Crystal & Symmetry & Case & Method & Remark & Result \\
\hline
ZrTiSe2Te2 & - & Br substituting for Te (site 4 of 4) in a sheet, 1 in 12 & AM05 & doubtful & density of states within about 0.4 eV of the Fermi energy 0.474 states/eV per atom \\
BaIr$_{2}$PdGa$_{4}$ (11$\bar{2}$0) surface & R$\bar{3}$m, no. 166 & thickness t = 10.6 Å & BEEF-vdW & doubtful & density of states within about 0.2 eV of the Fermi energy 0.506 states/eV per atom \\
CdHgZn$_{2}$Se$_{4}$ & Pm, no. 6 & - & LDA & - & formation energy -0.49 eV/atom \\
La3Zn2 & I4/mmm & Y substituting for La (13-fold site), 1 in 15 & PBEsol & - & density of states within about 0.4 eV of the Fermi energy 1.023 states/eV per atom \\
Rh$_{2}$AgSn$_{4}$ (10$\bar{1}$1) surface & R$\bar{3}$m, no. 166 & thickness t = 3.6 Å & r2SCAN+D3(BJ) & - & surface formation energy 1.07 J m-2 \\
TlSe-type InGaTe2 & I4/mcm & Zn substituting for In, 25% Zn & r²SCAN & doubtful: the cell's symmetry or starting geometry may have kept it from a lower structure & cell length a 8.332 Å; lattice parameter c 6.812 Å; ⟨d$_{NN}$⟩ (dopant site, 10-fold coordination) 3.470 Å; ΔV/V (per-atom volumes) -4.435 % \\
Sn$_{2}$Si$_{5}$C & Pm, no. 6 & neutral carbon monovacancy, 32-atom supercell, referenced to the pure elements & PET-OMat-S (machine-learned potential) & - & energy of formation -3.98 eV \\
Ru$_{4}$FeGa$_{5}$ (101) surface & P4/mmm, no. 123 & thickness t = 11.7 Å & HSE06 & - & net magnetic moment μ 0.40 μ_B/atom \\
LiBaBi & P6$_{3}$/mmc, no. 194 & neutral hydrogen at an interstitial site, supercell of 24 atoms & r²SCAN & - & theoretical widest gap in the density of states around E$_{F}$ 1.030 eV; theoretical gap between the highest occupied and lowest unoccupied levels 0.000 eV \\
NiAg$_{2}$Zn$_{5}$ (100) surface & I4/mmm, no. 139 & thickness t = 6.0 Å & HSE06 & doubtful & density of states within about 0.2 eV of the Fermi energy 0.309 states/eV per atom \\
NbSiSe & P4/nmm, no. 129 & arsenic substitutional on silicon, site fraction 1/8 & HSE06+D3(BJ) & - & substitution energy E$_{sub}$ 0.76 eV \\
HfTi$_{3}$Mo$_{4}$N$_{4}$ & I4mm, no. 107 & - & HSE06 & - & theoretical bandgap energy 0.00 eV \\